Relaxed structures from a DFT study of AlHCl2 adsorbed on Al/Cu-terminated θ-CuAl2(101)

They can include metastable forms and reference structures, such as a clean host or a free molecule. Learned potentials proposed many of the starting structures, and made any amorphous part.

A slab (Al49Cl2Cu24H), relaxed in rev-vdW-DF2 with the first 30 atoms held:
76
Lattice="12.0884 0 0 -3.0221 11.6434 0 0 0 22.5" pbc="T T F"
Al 3.979 2.763 6
Al 10.023 2.763 6
Al 0.957 6.644 6
Al 7.001 6.644 6
Al -2.065 10.525 6
Al 3.979 10.525 6
Cu 0 1.254 6.348
Cu 6.044 1.254 6.348
Cu 3.022 5.135 6.348
Cu 9.066 5.135 6.348
Cu 0 9.016 6.348
Cu 6.044 9.016 6.348
Al 0.957 3.626 6.696
Al 7.001 3.626 6.696
Al 3.979 7.507 6.696
Al 10.023 7.507 6.696
Al 0.957 11.388 6.696
Al 7.001 11.388 6.696
Al 2.065 1.235 7.896
Al 8.11 1.235 7.896
Al -0.957 5.116 7.896
Al 5.088 5.116 7.896
Al 2.065 8.997 7.896
Al 8.11 8.997 7.896
Cu 3.022 3.607 8.244
Cu 9.066 3.607 8.244
Cu 0 7.488 8.244
Cu 6.044 7.488 8.244
Cu 3.022 11.369 8.244
Cu 9.066 11.369 8.244
Al 5.073 2.092 8.581
Al 11.115 2.085 8.598
Al 2.041 5.961 8.575
Al 8.091 5.963 8.586
Al -0.989 9.828 8.582
Al 5.054 9.842 8.594
Al 7.012 3.57 9.739
Al 3.991 7.436 9.717
Al 6.994 11.326 9.748
Al 0.931 11.365 9.695
Al 0.986 3.575 9.759
Al 10.031 7.439 9.761
Cu 9.039 2.03 10.131
Cu -0.017 5.908 10.149
Cu 6.03 5.922 10.137
Cu 9.024 9.792 10.138
Cu 3.031 2.056 10.163
Cu 2.988 9.836 10.18
Al 0.92 0.496 10.467
Al 4.01 4.34 10.543
Al 10.034 4.362 10.502
Al 0.961 8.224 10.514
Al 7 8.245 10.507
Al 6.91 0.559 10.577
Al 2.029 5.844 11.64
Al 8.078 5.88 11.647
Al -1.034 9.724 11.615
Al 5.051 9.761 11.617
Al 11.047 1.992 11.677
Al 5.009 2.04 11.875
Cu 2.935 0.376 11.951
Cu 9.064 0.421 12.022
Cu 0.02 4.29 12.039
Cu 6.101 4.336 12.024
Cu 3.053 8.146 11.956
Cu 9.075 8.18 12.033
Al 1.607 2.45 12.342
Al 7.792 2.595 12.321
Al -1.357 6.392 12.348
Al 4.69 6.389 12.343
Al 1.653 10.333 12.259
Al 7.696 10.281 12.345
H 4.913 2.03 13.716
Al 3.751 0.857 14.119
Cl 2.206 10.716 14.515
Cl 2.831 1.277 15.979

A slab (Al49Cl2Cu24H), relaxed in rev-vdW-DF2 with the first 30 atoms held:
76
Lattice="12.0884 0 0 -3.0221 11.6434 0 0 0 22.5" pbc="T T F"
Al 3.979 2.763 6
Al 10.023 2.763 6
Al 0.957 6.644 6
Al 7.001 6.644 6
Al -2.065 10.525 6
Al 3.979 10.525 6
Cu 0 1.254 6.348
Cu 6.044 1.254 6.348
Cu 3.022 5.135 6.348
Cu 9.066 5.135 6.348
Cu 0 9.016 6.348
Cu 6.044 9.016 6.348
Al 0.957 3.626 6.696
Al 7.001 3.626 6.696
Al 3.979 7.507 6.696
Al 10.023 7.507 6.696
Al 0.957 11.388 6.696
Al 7.001 11.388 6.696
Al 2.065 1.235 7.896
Al 8.11 1.235 7.896
Al -0.957 5.116 7.896
Al 5.088 5.116 7.896
Al 2.065 8.997 7.896
Al 8.11 8.997 7.896
Cu 3.022 3.607 8.244
Cu 9.066 3.607 8.244
Cu 0 7.488 8.244
Cu 6.044 7.488 8.244
Cu 3.022 11.369 8.244
Cu 9.066 11.369 8.244
Al 5.07 2.087 8.585
Al 11.112 2.086 8.585
Al 2.033 5.954 8.585
Al 8.106 5.957 8.607
Al 5.062 9.845 8.583
Al -0.962 9.856 8.595
Al 0.964 3.566 9.749
Al 3.97 7.456 9.731
Al 7.003 11.337 9.749
Al 7.008 3.563 9.755
Al 10.046 7.458 9.754
Al 0.979 11.349 9.756
Cu 9.045 2.041 10.143
Cu 6.037 5.921 10.124
Cu 2.997 9.81 10.145
Cu 9.039 9.815 10.131
Cu 3.011 2.051 10.153
Cu 0.017 5.935 10.229
Al 0.976 0.496 10.493
Al 6.99 0.506 10.514
Al 9.992 4.393 10.515
Al 0.98 8.227 10.499
Al 6.999 8.264 10.493
Al 3.95 4.41 10.565
Al 5.054 2.025 11.639
Al -1.013 9.755 11.624
Al 5.046 9.773 11.635
Al 11.066 1.955 11.655
Al 8.093 5.906 11.696
Al 2.029 5.794 11.819
Cu 3.064 0.417 12.03
Cu 9.068 0.421 12.029
Cu -0.071 4.253 12.005
Cu 6.083 4.336 12.033
Cu 3.056 8.226 12.028
Cu 9.062 8.203 11.994
Al 1.636 2.503 12.336
Al 7.721 2.54 12.345
Al 4.831 6.535 12.287
Al 7.712 10.295 12.348
Al -1.256 6.552 12.394
Al 1.629 10.214 12.355
H 1.801 5.802 13.567
Al 1.987 7.471 14.023
Cl -0.262 7.547 14.426
Cl 2.955 7.57 15.906

A slab (Al49Cl2Cu24H), relaxed in rev-vdW-DF2 with the first 30 atoms held:
76
Lattice="12.0884 0 0 -3.0221 11.6434 0 0 0 22.5" pbc="T T F"
Al 3.979 2.763 6
Al 10.023 2.763 6
Al 0.957 6.644 6
Al 7.001 6.644 6
Al -2.065 10.525 6
Al 3.979 10.525 6
Cu 0 1.254 6.348
Cu 6.044 1.254 6.348
Cu 3.022 5.135 6.348
Cu 9.066 5.135 6.348
Cu 0 9.016 6.348
Cu 6.044 9.016 6.348
Al 0.957 3.626 6.696
Al 7.001 3.626 6.696
Al 3.979 7.507 6.696
Al 10.023 7.507 6.696
Al 0.957 11.388 6.696
Al 7.001 11.388 6.696
Al 2.065 1.235 7.896
Al 8.11 1.235 7.896
Al -0.957 5.116 7.896
Al 5.088 5.116 7.896
Al 2.065 8.997 7.896
Al 8.11 8.997 7.896
Cu 3.022 3.607 8.244
Cu 9.066 3.607 8.244
Cu 0 7.488 8.244
Cu 6.044 7.488 8.244
Cu 3.022 11.369 8.244
Cu 9.066 11.369 8.244
Al 5.059 2.068 8.574
Al 11.11 2.082 8.589
Al 2.048 5.957 8.598
Al 8.077 5.957 8.592
Al -0.979 9.841 8.59
Al 5.084 9.863 8.581
Al 7.019 3.539 9.71
Al 10.023 7.44 9.749
Al 3.971 7.5 9.702
Al 0.969 11.332 9.749
Al 0.967 3.553 9.765
Al 7.023 11.332 9.761
Cu 9.056 2.032 10.149
Cu -0.026 5.917 10.144
Cu 3.001 9.822 10.119
Cu 9.05 9.796 10.148
Cu 3.001 2.022 10.154
Cu 6.018 5.929 10.177
Al 0.964 0.477 10.511
Al 7.016 0.482 10.507
Al 3.983 4.318 10.51
Al 10.036 4.357 10.509
Al 0.95 8.271 10.475
Al 6.99 8.264 10.52
Al 5.046 1.946 11.647
Al 1.981 5.888 11.636
Al 8.081 5.863 11.63
Al 11.084 1.981 11.661
Al -1.015 9.74 11.666
Al 5.018 9.757 11.67
Cu 6.099 4.231 11.95
Cu 3.045 0.397 12.043
Cu 9.091 0.406 12.032
Cu 0.019 4.295 12.033
Cu 3.015 8.224 11.964
Cu 9.08 8.172 12.025
Al 4.642 6.373 12.205
Al 1.643 2.483 12.355
Al 7.719 2.475 12.36
Al -1.354 6.398 12.35
Al 1.653 10.241 12.361
Al 7.69 10.253 12.358
H 4.795 6.42 13.894
Al 3.608 7.827 14.241
Cl 4.929 9.159 15.263
Cl 2.14 6.809 15.403

A slab (Al49Cl2Cu24H), relaxed in rev-vdW-DF2 with the first 30 atoms held:
76
Lattice="12.0884 0 0 -3.0221 11.6434 0 0 0 22.5" pbc="T T F"
Al 3.979 2.763 6
Al 10.023 2.763 6
Al 0.957 6.644 6
Al 7.001 6.644 6
Al -2.065 10.525 6
Al 3.979 10.525 6
Cu 0 1.254 6.348
Cu 6.044 1.254 6.348
Cu 3.022 5.135 6.348
Cu 9.066 5.135 6.348
Cu 0 9.016 6.348
Cu 6.044 9.016 6.348
Al 0.957 3.626 6.696
Al 7.001 3.626 6.696
Al 3.979 7.507 6.696
Al 10.023 7.507 6.696
Al 0.957 11.388 6.696
Al 7.001 11.388 6.696
Al 2.065 1.235 7.896
Al 8.11 1.235 7.896
Al -0.957 5.116 7.896
Al 5.088 5.116 7.896
Al 2.065 8.997 7.896
Al 8.11 8.997 7.896
Cu 3.022 3.607 8.244
Cu 9.066 3.607 8.244
Cu 0 7.488 8.244
Cu 6.044 7.488 8.244
Cu 3.022 11.369 8.244
Cu 9.066 11.369 8.244
Al 5.075 2.083 8.578
Al 11.099 2.064 8.566
Al 2.046 5.969 8.588
Al 8.102 5.96 8.616
Al 5.069 9.841 8.586
Al -0.962 9.857 8.588
Al 0.968 3.549 9.698
Al 10.031 7.494 9.723
Al 7.004 3.557 9.756
Al 3.99 7.443 9.758
Al 0.983 11.322 9.766
Al 7.011 11.322 9.755
Cu 3.029 2.029 10.133
Cu 6.025 5.919 10.145
Cu 3.016 9.801 10.149
Cu 9.05 9.81 10.133
Cu 9.046 2.038 10.159
Cu -0.034 5.946 10.168
Al 0.983 0.463 10.506
Al 7.004 0.49 10.515
Al 3.99 4.366 10.508
Al 10.018 4.352 10.5
Al 0.968 8.265 10.512
Al 7.005 8.263 10.492
Al 11.09 1.951 11.615
Al 2.028 5.876 11.631
Al 5.052 1.993 11.664
Al 8.031 5.878 11.665
Al -1.01 9.744 11.663
Al 5.043 9.748 11.664
Cu 0.07 4.249 11.913
Cu 3.052 0.414 12.033
Cu 9.081 0.41 12.028
Cu 6.06 4.296 12.034
Cu 3.046 8.178 12.032
Cu 9.076 8.192 11.992
Al 1.692 2.502 12.302
Al -1.426 6.357 12.319
Al 7.725 2.532 12.365
Al 4.681 6.382 12.358
Al 1.659 10.261 12.355
Al 7.711 10.271 12.351
H -1.321 6.077 14.019
Al -0.472 4.521 14.221
Cl 10.023 3.256 14.923
Cl 1.056 5.013 15.613

A slab (Al49Cl2Cu24H), relaxed in rev-vdW-DF2 with the first 30 atoms held:
76
Lattice="12.0884 0 0 -3.0221 11.6434 0 0 0 22.5" pbc="T T F"
Al 3.979 2.763 6
Al 10.023 2.763 6
Al 0.957 6.644 6
Al 7.001 6.644 6
Al -2.065 10.525 6
Al 3.979 10.525 6
Cu 0 1.254 6.348
Cu 6.044 1.254 6.348
Cu 3.022 5.135 6.348
Cu 9.066 5.135 6.348
Cu 0 9.016 6.348
Cu 6.044 9.016 6.348
Al 0.957 3.626 6.696
Al 7.001 3.626 6.696
Al 3.979 7.507 6.696
Al 10.023 7.507 6.696
Al 0.957 11.388 6.696
Al 7.001 11.388 6.696
Al 2.065 1.235 7.896
Al 8.11 1.235 7.896
Al -0.957 5.116 7.896
Al 5.088 5.116 7.896
Al 2.065 8.997 7.896
Al 8.11 8.997 7.896
Cu 3.022 3.607 8.244
Cu 9.066 3.607 8.244
Cu 0 7.488 8.244
Cu 6.044 7.488 8.244
Cu 3.022 11.369 8.244
Cu 9.066 11.369 8.244
Al 5.06 2.079 8.581
Al 11.106 2.076 8.577
Al 8.079 5.949 8.587
Al 2.037 5.961 8.596
Al 5.073 9.847 8.588
Al -0.968 9.861 8.57
Al 0.97 3.543 9.715
Al 7.003 3.553 9.749
Al 9.998 7.496 9.676
Al 7.012 11.344 9.74
Al 3.995 7.441 9.752
Al 0.971 11.33 9.757
Cu 3.002 2.029 10.145
Cu 3.013 9.801 10.142
Cu 9.04 9.825 10.122
Cu 9.047 2.041 10.152
Cu -0.042 5.926 10.163
Cu 6.05 5.917 10.192
Al 0.956 0.494 10.505
Al 7.024 0.475 10.498
Al 3.966 4.356 10.496
Al 7.018 8.231 10.494
Al 0.965 8.268 10.496
Al 9.937 4.394 10.584
Al 11.084 1.979 11.636
Al 2.02 5.879 11.623
Al -0.995 9.767 11.633
Al 5.025 1.94 11.655
Al 5.041 9.735 11.653
Cu 0.038 4.259 11.945
Al 7.979 5.863 11.855
Cu 3.029 0.408 12.034
Cu 9.095 0.402 12.032
Cu 5.992 4.235 12.014
Cu 3.033 8.185 12.022
Cu 9.104 8.258 11.962
Al -1.316 6.501 12.228
Al 7.678 2.479 12.342
Al 4.651 6.379 12.335
Al 7.689 10.237 12.342
Al 1.672 10.283 12.345
Al 1.658 2.487 12.354
H 7.763 5.977 13.66
Al 8.66 7.379 14.098
Cl -1.433 6.244 14.577
Cl 7.874 8.159 15.901
